{"compound": "LiPbCrO4", "space_group": "Imma, No. 74", "method": "HSE06 hybrid DFT", "computed lowest direct bandgap [eV]": 2.37, "computed E_g (with SOC) [eV]": 2.34}
{"compound": "Rb2CdZnCl6", "space_group": "R-3, No. 148", "method": "r²SCAN+rVV10 shifted to the HSE06 gap", "long-wavelength refractive index": 1.79, "high-frequency dielectric constant ε_∞": 3.21, "index of refraction n for 589 nm light": 1.83, "birefringence in the long-wavelength limit": 0.004, "birefringence at a wavelength of 589 nm": 0.004, "Abbe number": 31}
{"compound": "Nb6AlSb", "space_group": "Pm-3", "method": "r2SCAN meta-GGA", "N(E_F) [per eV per atom]": 1.13}
{"compound": "Y5CTe5", "space_group": "C2/m, No. 12", "method": "r²SCAN+rVV10", "NN Y–C separation [Å]": 2.51, "NN Y–Te separation [Å]": 2.99}